First-principles data

TASK gives a V_O–N complex near the a-Al2O3/bixbyite In2O3(001) interface (0.1 Å from interface 1 on the amorphous Al2O3 side) (remark: one site in one model; a metastable level in HSE06; includes a wider rearrangement of the stack; the same calculation in HSE06 missed its lab check) an ε(+2/+1) − E_VBM of bixbyite In2O3 of 2.13 eV and an ε(+1/0) − E_VBM of bixbyite In2O3 of 0.99 eV.